First-principles data

Task: estimate the HSE06 result for Ag3MnO4 [C2/c, no. 15].
Answer: calculated band gap 1.5 eV

Q: What does r2SCAN give for KCd2AcF8 [I-4m2, no. 119]?
A: The electron mass (in the ab plane) is 0.54 m_e and the electron mass (along c) is 0.52 m_e.